First-principles data

TaW2CN2 (Amm2) | MACE-MPA-0 (machine-learned potential) | bulk modulus K 394 GPa
In5GaSb6 (Pm) | PET-OMat-S (machine-learned potential) | bulk modulus K 40 GPa
PtNiGe (Pmmn) | MACE-MPA-0 (machine-learned potential) | bulk modulus K 176 GPa
K2SeS2 (Cmc21) | PET-MAD-S 1.6 (machine-learned potential) | bulk modulus K 19 GPa